Calculated properties

Within r2SCAN+rVV10, K-doped monoclinic HfO2 (P21/c) with K on 6.25% of cation sites and charge-compensating vacancies on 4.69% of O sites (fully relaxed, single Hf30K2O61 SQS) is found to have a mean Bader charge of K of 0.82 e, a mean Bader charge of Hf of 2.71 e and a mean Bader charge of O of -1.36 e.
The band of the antisymmetric N-H stretch of NH2 bonded to Si (the lower in wavenumber of 2 such; one mode per cell) at the reacting site before the step N-H* + HfCl4 → N-HfCl3* + HCl on amorphous Si3N4 with 4.3 NH2 and 4.3 NH per nm² (1.2 nm² cell) was studied in PBEsol (remark: not checked against measurements; one small patch, and a learned potential made the glass), where its infrared intensity (per cell, field normal to the surface) equals 0.9 km/mol.
Ir on Ga's site in zinc-blende GaAs (space group F-43m) (charge 0, spin 1, about Cs symmetry, nucleus: Ga with 4 As at 2.45 to 2.47 Å, 4.04 Å from the atom with the most spin, mean of 3 alike) was studied in HSE06 (remark: the ground state is unsure; the isotropic part lacks core polarization), where its isotropic ⁶⁹Ga hyperfine coupling a equals 73.7 MHz and its axial ⁶⁹Ga hyperfine coupling b (A∥ = a + 2b) equals 3.41 MHz.
An In atom (bonded to 5 O and 1 H; to 6 O without the defect; 2.04 Å from the defect) at an O vacancy holding two H (charge +2; as one H on metal and a hydroxyl; the missing O was bonded to 3 In; nearest metals In at 2.2 Å, In at 2.3 Å, In at 2.4 Å, In at 3.2 Å and In at 3.2 Å) in amorphous-phase In2O3 was studied in HSE06 on r2SCAN geometries (remark: such values missed their lab check, which had only other elements; a learned potential made the glass; the sign means little, as η is near 1), where its quadrupole coupling C_Q of ¹¹⁵In equals 140 MHz.